First-principles data

According to vdW-DF2, ZnWO4 [P2/c] (+2% uniaxial strain along [001]) (remark: doubtful: the k-points may have missed a band edge, or a crossing of bands) has a calculated electronic band gap of 2.97 eV. According to HSE06, Pb7S2Se2Te3 [#12] has a calculated electronic band gap of 0.87 eV. At the GLLB-SC level, ordered Si0.5Ge0.5 [#187] shows a hole conductivity effective mass (directional harmonic mean) of 0.200 m₀. At the r2SCAN level, Pb5S2SeTe2 [I4mm] (+1.6% biaxial strain in the (110) plane) shows a perpendicular strain ε⊥ along the (110) normal of -0.396 %. At the PBEsol level, Pd4Lu [#87] shows an E_form of -0.65 eV per atom. At the SG4 level, IrLi2NaH6 [#164] shows a lowest zone-centre optic mode frequency (negative when imaginary) of -316.6 cm-1, an average high-frequency dielectric constant of 3.129, a n∞ (orientational average) of 1.769 and a signed birefringence (nε − nω) of -0.213. At the r2SCAN level, Ag2CuRbSe2 [#12] shows a V/N of 30.0 Å³/atom. According to PBEsol, MoBi2O6 [#41] has a hole conductivity effective mass (directional harmonic mean) of 2.368 m₀. At the PBEsol level, scheelite-type calcium selenate shows a static k value of 10.6. At the r2SCAN level, GaSc4YN6 [#10] (+4.5% [100] uniaxial strain) shows a maximum first-shell N–neighbour separation r_max of 2.504 angstrom and a ⟨ε⊥⟩ of -0.770 %. According to PBEsol, Y2Sc2InN5 [C2/m] has an E_form of -1.52 eV per atom. At the PBEsol level, Fe3Mn [#51] shows a lattice parameter a of 3.923 angstrom, a length of lattice vector b of 3.950 angstrom, a c-axis lattice parameter of 5.557 angstrom, a mass per unit volume of 8.580 g/cc, a mean nearest-neighbour distance of 2.385 angstrom and a shortest Mn–neighbor distance in the first coordination shell of 2.356 angstrom.